Computed values

| compound | symmetry | method | result |
|---|---|---|---|
| RuAsO$_4$ | I4$_1$md | r2SCAN | interband part of Im ε(ω) at a photon energy of 0.5 eV 1.6; interband part of Im ε(ω) at a photon energy of 0.75 eV 4.6; interband part of Im ε(ω) at a photon energy of 1 eV 6.2; interband part of Im ε(ω) at a photon energy of 1.25 eV 5.7; interband part of Im ε(ω) at a photon energy of 1.5 eV 15; interband part of Im ε(ω) at a photon energy of 2 eV 6.5 |
| Ga$_4$Al$_5$ | Cmmm | r2SCAN | interband part of Im ε(ω) at a photon energy of 3 eV 8.5; interband part of Im ε(ω) at a photon energy of 5 eV 1.6 |
| Rh2IrPt | P4/mmm | r2SCAN | interband part of Im ε(ω) at a photon energy of 3 eV 15; interband part of Im ε(ω) at a photon energy of 5 eV 4.1 |
| MgPdPtAl | F-43m | r2SCAN | interband part of Im ε(ω) at a photon energy of 3 eV 6.7; interband part of Im ε(ω) at a photon energy of 5 eV 5.3 |
| MgPd$_9$Bi$_2$ | P4/mmm | r2SCAN | interband part of Im ε(ω) at a photon energy of 3 eV 12; interband part of Im ε(ω) at a photon energy of 5 eV 6.0 |
| Zr$_2$Ir$_3$Si$_5$ | Ibam | r2SCAN | interband part of Im ε(ω) at a photon energy of 0.5 eV 33; interband part of Im ε(ω) at a photon energy of 0.75 eV 20; interband part of Im ε(ω) at a photon energy of 1 eV 18; interband part of Im ε(ω) at a photon energy of 1.25 eV 18; interband part of Im ε(ω) at a photon energy of 1.5 eV 17; interband part of Im ε(ω) at a photon energy of 2 eV 19 |
| BaMg2Au | Cmcm | r2SCAN | interband part of Im ε(ω) at a photon energy of 3 eV 5.4; interband part of Im ε(ω) at a photon energy of 5 eV 3.9 |
| 6H-perovskite LiBa$_3$Os$_2$O$_9$ | - | r2SCAN | interband part of Im ε(ω) at a photon energy of 0.5 eV 1.2; interband part of Im ε(ω) at a photon energy of 0.75 eV 0.34; interband part of Im ε(ω) at a photon energy of 1 eV 0.65; interband part of Im ε(ω) at a photon energy of 1.25 eV 5.8; interband part of Im ε(ω) at a photon energy of 1.5 eV 3.5; interband part of Im ε(ω) at a photon energy of 2 eV 6.3 |
| YNb$_4$N$_6$ | Cmcm | r2SCAN | interband part of Im ε(ω) at a photon energy of 0.5 eV 24; interband part of Im ε(ω) at a photon energy of 0.75 eV 13; interband part of Im ε(ω) at a photon energy of 1 eV 16; interband part of Im ε(ω) at a photon energy of 1.25 eV 23; interband part of Im ε(ω) at a photon energy of 1.5 eV 31; interband part of Im ε(ω) at a photon energy of 2 eV 20 |
| HoIn3 | Pm-3m | r2SCAN | interband part of Im ε(ω) at a photon energy of 0.5 eV 59; interband part of Im ε(ω) at a photon energy of 0.75 eV 22; interband part of Im ε(ω) at a photon energy of 1 eV 30; interband part of Im ε(ω) at a photon energy of 1.25 eV 43; interband part of Im ε(ω) at a photon energy of 1.5 eV 39; interband part of Im ε(ω) at a photon energy of 2 eV 31 |
| Sr2MgIn7 | P-4m2 | r2SCAN | interband part of Im ε(ω) at a photon energy of 0.5 eV 28; interband part of Im ε(ω) at a photon energy of 0.75 eV 20; interband part of Im ε(ω) at a photon energy of 1 eV 21; interband part of Im ε(ω) at a photon energy of 1.25 eV 26; interband part of Im ε(ω) at a photon energy of 1.5 eV 30; interband part of Im ε(ω) at a photon energy of 2 eV 28 |
| Ti$_3$Ru$_2$Sn$_3$ | P$\bar{6}$2m | r2SCAN | interband part of Im ε(ω) at a photon energy of 3 eV 24; interband part of Im ε(ω) at a photon energy of 5 eV 9.0 |